With transition-state theory on r²SCAN+rVV10 (no better than guessing on published processes), we obtain for the initial uptake of Mo(CO)6 after the inhibitor 3-hexyne (100 Pa; a full layer wherever it stays) on adsorbate-free W(110) against non-crystalline Si$_3$N$_4$ with 4.3 NH$_2$ and 4.3 NH per square nanometre (precursor partial pressure 10 Pa) (remark: this method missed its lab check on sticking probabilities; first steps on ideal surfaces, not a film's selectivity; one patch of a glass that a learned potential made; the slab has a lower form; this approach missed its lab check on selectivity; uptake on W(110) is rough) a base-10 logarithm of the uptake rate on W(110) relative to Si$_3$N$_4$ at 150 °C of -13.2.